{"formula": "monoclinic P21/c Hf0.5Zr0.5O2 co-doped with Lu (12.5%) and Nb (12.5%) on the cation sublattice", "case": "fully relaxed, single Hf12Zr12Lu4Nb4O64 SQS", "xc": "DFT-LDA", "remark": "not checked against measurements", "smallest pseudocubic lattice constant [Å]": 5.065, "intermediate pseudocubic lattice parameter [Å]": 5.167, "pseudocubic long-axis length [Å]": 5.221}
{"formula": "La/Nb co-doped tetragonal HfO2 (P42/nmc) with 6.25% La and 6.25% Nb on the cation sites", "case": "fully relaxed, single Hf28La2Nb2O64 SQS", "xc": "HSE06 hybrid DFT", "remark": "not checked against measurements; the tetragonal cell is distorted, and is tetragonal only on average", "smallest pseudocubic lattice constant [Å]": 5.100, "intermediate pseudocubic lattice parameter [Å]": 5.119, "pseudocubic long-axis length [Å]": 5.217}
{"formula": "Hf0.5Zr0.5O2 in the centrosymmetric, antipolar orthorhombic Pbca structure", "case": "film constrained in plane to the (111) net of the polar phase, biaxially strained by +3%, own lowest-energy orientation, alloy modeled by one Hf16Zr16O64 SQS", "xc": "r2SCAN meta-GGA", "remark": "not checked against measurements", "smallest pseudocubic lattice constant [Å]": 5.103, "intermediate pseudocubic lattice parameter [Å]": 5.136, "pseudocubic long-axis length [Å]": 5.318}
{"formula": "monoclinic (P21/c) HfO2 with Ti on 6.25% of the cation sites", "case": "clamped to the polar phase's (001) plane at -1% biaxial strain, in its own lowest orientation, one quasi-random Hf30Ti2O64 cell", "xc": "r2SCAN meta-GGA", "remark": "not checked against measurements", "smallest pseudocubic lattice constant [Å]": 4.961, "intermediate pseudocubic lattice parameter [Å]": 5.190, "pseudocubic long-axis length [Å]": 5.300}
{"formula": "polar orthorhombic ZrO2 with Ti substituting for 6.25% of the cations", "case": "film constrained in plane to the (001) net of the polar phase, biaxially strained by +1%, own lowest-energy orientation, alloy modeled by one Zr30Ti2O64 SQS", "xc": "DFT-LDA", "remark": "not checked against measurements", "smallest pseudocubic lattice constant [Å]": 4.966, "intermediate pseudocubic lattice parameter [Å]": 5.045, "pseudocubic long-axis length [Å]": 5.253}
{"formula": "polar orthorhombic (Pca21) ZrO2 with Sr on 3.12% of the cation sites and compensating vacancies on 1.56% of the O sites", "case": "clamped to the polar phase's (111) plane at +1% biaxial strain, in its own lowest orientation, one quasi-random Zr31SrO63 cell", "xc": "r2SCAN+rVV10", "remark": "not checked against measurements", "smallest pseudocubic lattice constant [Å]": 5.086, "intermediate pseudocubic lattice parameter [Å]": 5.122, "pseudocubic long-axis length [Å]": 5.304}
{"formula": "ZrO2 in the monoclinic P21/c phase with cation-site fractions of 6.25% Ga and 6.25% Sc and a compensating O-site vacancy fraction of 3.12%", "case": "fully relaxed, single Zr28Ga2Sc2O62 SQS", "xc": "HSE06 hybrid DFT", "remark": "not checked against measurements", "smallest pseudocubic lattice constant [Å]": 5.157, "intermediate pseudocubic lattice parameter [Å]": 5.165, "pseudocubic long-axis length [Å]": 5.305}
{"formula": "monoclinic P21/c Hf0.5Zr0.5O2 doped with 6.25% Ti on the cation sites", "case": "film constrained in plane to the (111) net of the polar phase, biaxially strained by +2%, own lowest-energy orientation, alloy modeled by one Hf15Zr15Ti2O64 SQS", "xc": "DFT-LDA", "remark": "not checked against measurements", "smallest pseudocubic lattice constant [Å]": 4.885, "intermediate pseudocubic lattice parameter [Å]": 5.044, "pseudocubic long-axis length [Å]": 5.262}
{"formula": "tetragonal P42/nmc ZrO2 with La substituting 12.5% of the cation sites and charge-compensating vacancies on 3.12% of the O sites", "case": "film constrained in plane to the (001) net of the polar phase, biaxially strained by 0%, own lowest-energy orientation, alloy modeled by one Zr28La4O62 SQS", "xc": "DFT (PBEsol)", "remark": "not checked against measurements; the tetragonal cell is distorted, and is tetragonal only on average", "smallest pseudocubic lattice constant [Å]": 5.127, "intermediate pseudocubic lattice parameter [Å]": 5.134, "pseudocubic long-axis length [Å]": 5.257}
{"formula": "tetragonal (P42/nmc) ZrO2 with uncompensated vacancies on 1.56% of the O sites", "case": "clamped to the polar phase's (001) plane at +2% biaxial strain, in its own lowest orientation, Zr32O63 cell", "xc": "r2SCAN meta-GGA", "remark": "not checked against measurements; the tetragonal cell is distorted, and is tetragonal only on average", "smallest pseudocubic lattice constant [Å]": 5.153, "intermediate pseudocubic lattice parameter [Å]": 5.174, "pseudocubic long-axis length [Å]": 5.390}
{"formula": "tetragonal HfO2 in P42/nmc with Al at 12.5% and Si at 6.25% of the cation sites and O vacancies at 3.12% of the O sites for charge neutrality", "case": "fully relaxed, single Hf26Al4Si2O62 SQS", "xc": "HSE06 hybrid DFT", "remark": "not checked against measurements; the tetragonal cell is distorted, and is tetragonal only on average", "smallest pseudocubic lattice constant [Å]": 5.001, "intermediate pseudocubic lattice parameter [Å]": 5.027, "pseudocubic long-axis length [Å]": 5.208}
{"formula": "polar orthorhombic Hf0.5Zr0.5O2 (space group 29) with cation-site Y at 6.25% and compensating O vacancies on 1.56% of the O sublattice", "case": "film constrained in plane to the (001) net of the polar phase, biaxially strained by +1%, own lowest-energy orientation, alloy modeled by one Hf15Zr15Y2O63 SQS", "xc": "DFT (PBEsol)", "remark": "not checked against measurements", "smallest pseudocubic lattice constant [Å]": 5.025, "intermediate pseudocubic lattice parameter [Å]": 5.100, "pseudocubic long-axis length [Å]": 5.306}